formula & case & functional & average O-W bond length to the surface [Å] & mean Bader charge summed over the atoms of a molecule's largest adsorbed fragment [e] & inhibitor-induced change in the dipole moment of the cell, relative to the uninhibited surface, positive if its positive end points away from the surface [e Å] \\
\hline
bare tungsten(110) & inhibitor layer of acetic acid (bound by AcOH → C2H3O2* + ½ H2), 0.7 molecules per nm² in a 1.48 nm² surface cell & r2SCAN+rVV10 & 2.07 & -0.69 & 0.49 \\